Computed values

HSE06-D3(BJ)//r2SCAN+rVV10 with a ωB97M-V cluster correction run on Si0.5Ge0.5(100)-2×1 capped with one H per dimer atom, etch step (*Ge)2(*SiH)GeH + CH3(g) → (*Ge)2(*SiH)Ge• + CH4(g) (CH3• taking H), 1.22 nm² cell (remark: not checked against measurements; one random arrangement of the alloy) finished: adsorption energy E_ads prior to reaction, with negative values for exothermic adsorption = -0.10 eV, energy change of reaction, separated reactants to products after desorption = -1.61 eV, ΔE from separated reactants to adsorbed products, prior to desorption = -1.77 eV, desorption energy of the gaseous reaction product = 0.16 eV
HSE06-D3(BJ)//r2SCAN+rVV10 run on α-cristobalite SiO2(101) terminated by 4.9 non-geminal single silanol groups per nm², reaction O-H* + HfCp(NMe2)3 → O-Hf(NMe2)3* + CpH (first ligand exchange), 1.63 nm² cell (remark: not checked against measurements) finished: E_ads of the unreacted molecule (negative = bound) = -1.13 eV, best-site reaction energy including product desorption, from separated reactants to separated products (best of the sites found) = -1.06 eV